DFT results

We ran PET-OMat-S (machine-learned potential) on ordered TiGa0.5Al0.5 [Cmmm] (+0.75% uniaxial strain parallel to [010]) and found that its volume is 16.0 Å3/atom. In experiments on unstrained ZnS (8H, P63mc), the band gap is 3.83 eV. When 8H-ZnS [P63mc] ((0001) in-plane biaxial strain of -2%) is calculated with HSE06@PBE, the calculated lowest direct band-gap energy E_dir is 3.223 eV.